Simulation summary

At the scalar-relativistic r2SCAN level, a single gas-phase pair of neutral C and Zn atoms (for the lowest-energy unrestricted determinant found) shows a net number of unpaired spins at a separation of 0.4 Å of 0.00, a net number of unpaired spins at a separation of 0.45 Å of 2, a net number of unpaired spins at a separation of 0.5 Å of 2, a net number of unpaired spins at a separation of 0.6 Å of 2, a net number of unpaired spins at a separation of 0.7 Å of 2 and a net number of unpaired spins at a separation of 0.8 Å of 2.
According to scalar-relativistic Hartree-Fock, a single gas-phase pair of neutral Na and Te atoms (for the lowest-energy unrestricted determinant found) (remark: the basis may hold a barely bound electron too tightly; unlike r2SCAN's) has a net number of unpaired spins at a separation of 0.2 Å of 3.
At the scalar-relativistic r2SCAN level, a single gas-phase pair of neutral Sr and In atoms (for the lowest-energy unrestricted determinant found) shows a net number of unpaired spins at a separation of 1.3 Å of 1, a net number of unpaired spins at a separation of 1.4 Å of 1, a net number of unpaired spins at a separation of 1.5 Å of 1, a net number of unpaired spins at a separation of 1.6 Å of 3, a net number of unpaired spins at a separation of 1.8 Å of 3 and a net number of unpaired spins at a separation of 2 Å of 3.
At the scalar-relativistic ωB97M-V level, an isolated pair of neutral N and V atoms (lowest electronic state found, spin-unrestricted) (remark: unlike r2SCAN's) shows a net number of unpaired spins at a separation of 0.45 Å of 0.00.